Computed values

* A15 Nb$_{3}$Ga in #223, substitutional Cd on the Ga site (CdGa), dopant: Cd, 25%: r2SCAN meta-GGA density of states within about 0.4 eV of the Fermi level 1.158 states/eV per atom
* PtPdSi$_{2}$ in #31, (010) surface, film thickness 16.7 Å: PET-OMAD-S (machine-learned potential) surface energy 1.65 J/m2
* PdNi$_{2}$ in #164, (10$\bar{1}$0) surface, film thickness 9.1 Å: r2SCAN meta-GGA work function 4.68 eV
* Bi$_{2}$O$_{2}$S in #139, (100) surface, film thickness 5.7 Å: MACE-MPA-0 (machine-learned potential) surface energy 0.76 J/m2
* Ga$_{4}$N$_{3}$P in #156, substitutional Sn on the P site (SnP), 1-in-4 replacement: GGA-PBE substitution energy 2.27 eV
* NiB in Cmcm, (001) surface, 10.4 Å film: DFT-LDA density of states within about 0.2 eV of the Fermi level 0.273 states/eV per atom
* ZrCoNiSi2 in I-4m2, Sc substituting for Zr, 1 in 5: PET-OMat-S (machine-learned potential) substitution energy 0.13 eV
* Sr$_{2}$Cl$_{2}$BrI in #160, (11$\bar{2}$0) surface, film thickness 4.8 Å: HSE06@PBE calculated smallest direct gap 5.067 eV